First-principles data

According to DFT (PBEsol), a neutral selenium-site vacancy (V_Se) (site 2 of 3) in Y4Se5Te (No. 12) (30-atom simulation cell) has a theoretical largest gap near E_F of 0.718 eV and a theoretical gap between the highest occupied and lowest unoccupied levels of 0.015 eV.
According to DFT (r2SCAN), a neutral Se vacancy in BaAl2S2Se2 (Cccm) (42-atom cell) has a theoretical largest gap near E_F of 2.549 eV and a theoretical gap between the highest occupied and lowest unoccupied levels of 2.549 eV.